Simulation summary

ZrIrSi3 (space group I4mm) was studied in GGA-PBE (remark: without LO-TO splitting), where its highest zone-center phonon frequency equals 464 cm⁻¹. L12 LaPd3 was studied in GGA-PBEsol (remark: without LO-TO splitting), where its highest zone-center phonon frequency equals 159 cm⁻¹. ordered Sn0.5Ge0.25Si0.25 (space group P-4m2, tetragonal) was studied in SevenNet-l3i5 (machine-learned potential) (remark: without LO-TO splitting), where its highest zone-center phonon frequency equals 315 cm⁻¹. hexagonal LaBr3 (space group P63/m) was studied in GGA-PBEsol (remark: without LO-TO splitting), where its highest zone-center phonon frequency equals 156 cm⁻¹.